[r2SCAN+rVV10] lead titanium oxide (Pb3TiO5) [Pmmn]: G = 27 GPa, Young's modulus of elasticity = 69 GPa
[r2SCAN] cordierite (Mg2Al4Si5O18): G = 54 GPa, Young's modulus of elasticity = 144 GPa; vs measured: shear modulus 54 GPa (cordierite), Young's modulus 120 GPa (cordierite, ceramic)
[r2SCAN] double perovskite Sr2GdRuO6: G = 67 GPa, Young's modulus of elasticity = 175 GPa
[r2SCAN] LiClO4 [Pnma]: G = 18 GPa, Young's modulus of elasticity = 45 GPa
[r2SCAN+U] RbFeSi2O6 [C2/c]: G = 67 GPa, Young's modulus of elasticity = 171 GPa
[r2SCAN] Cu4ZrSe4 [P2/m]: G = 24 GPa, Young's modulus of elasticity = 65 GPa
[r2SCAN] Ti4TaRe intermetallic [P4/mmm]: G = 42 GPa, Young's modulus of elasticity = 116 GPa
[r2SCAN] potassium sodium aluminum arsenide (K2NaAlAs2) [Ibam]: G = 16 GPa, Young's modulus of elasticity = 40 GPa